First-principles data

formula; case; theory; remark; result
flake-C10 adsorbed on Rh(111); flake-C10: two fused rings of six bare carbon atoms; RPBE//rev-vdW-DF2; the same calculation in rev-vdW-DF2 missed its lab check; E_form using CH4 gas and H2 gas as references 20.71 eV
adsorbate cyclo[C(CCH)CHCHCHCH] on an IrAl(110) slab with Al and Ir both in the terminating layer; -; RPBE//rev-vdW-DF2; the same calculation in rev-vdW-DF2 missed its lab check; E_form using CH4 gas and H2 gas as references 9.93 eV
an O vacancy near the interface of amorphous Al2O3 on β-Ga2O3(-201); 5.4 Å into the amorphous Al2O3 from interface 2, at a site bonded to 3 Al, Fermi level at the VBM of β-Ga2O3, against O2 molecules; HSE; "one site in one model; not converged with the cell's size; a lower structure may be missing; not checked against measurements"; formation energy of the +2 charge state -2.68 eV
substitutional F at the O site in amorphous Ga2O3; site: O, original coordination: 3 Ga (1.86, 1.89, 1.96 Å), Fermi level: CBM, reference states: ½F2 and ½O2; DD-PBE0; "a learned potential made the glass; not checked against measurements; one site in one model"; energy required to form the defect in charge state +1 0.89 eV